Simulation summary

a-HfO2, reaction Hf-O + NH3 → Hf-NH2 + H-O of one molecule with one Hf-O bond, a single typical 2.25 Å bond between the attacked Hf (bound to 6 O) and the leaving O (bound to 3 Hf, angles to the bond 106° and 140°) | r2SCAN on r2SCAN+rVV10 geometries (remark: barely checked against measurements; a learned potential made the glass; other bonds change too; probably about 0.2 eV too low, to judge by coupled cluster on molecules; the search is unsure in glasses with a metal; includes the molecule's move from another atom, where it may react more easily; the attacked bond doesn't fully break) | activation barrier (from the molecule's lowest state beside the bond) 1.80 eV
α-cristobalite SiO2(101) with 4.9 single silanols per nm², etch step (*NH)(*O)2SiF + H2O(g) → (*NH)(*O)SiF(OH) + *OH (H2O breaking the Si-O back bond; NH in place of one of the site's O neighbours), 1.63 nm² cell | rev-vdW-DF2//r2SCAN+rVV10 (remark: r2SCAN+rVV10 missed its lab check on barriers; a higher saddle may lie on the way) | activation barrier (from the adsorbed state) 1.67 eV | transition-state energy (relative to the separated reactants) 1.03 eV | reverse barrier 1.05 eV